rVV10 gives AgScBaTe3 (Cmcm, orthorhombic) a computed Eg of 0.26 eV.
DFT (PBEsol) gives Ge4SOTe2 (Fmm2, orthorhombic) a computed Eg of 0.00 eV.
hybrid DFT (HSE06) predicts that BiInCsH (P3m1, trigonal) (-1% biaxial strain in the (0001) plane) (remark: doubtful) has a computed Eg of 0.56 eV.
hybrid DFT (HSE06) predicts that SrGe3Te4 (Pm, monoclinic) has a computed Eg of 0.87 eV.
DFT (PBEsol) gives Sn4AuNi2 (R-3m, rhombohedral) (at 4 GPa) a computed Eg of 0.00 eV.
DFT (r2SCAN) gives Sc4SiGe3 (P-1, triclinic) (P-1 order with 50% unlike pairs) a computed Eg of 0.00 eV.
optB88-vdW predicts that Cu2ZnSnS4 (Pmn21) (remark: doubtful: the gap is so narrow that the bands may be crossed or inverted) has a computed Eg of 0.10 eV.
hybrid DFT (HSE06) predicts that TiNb4 (C2/m) (-0.8% uniaxial strain along [100]) has a computed Eg of 0.00 eV.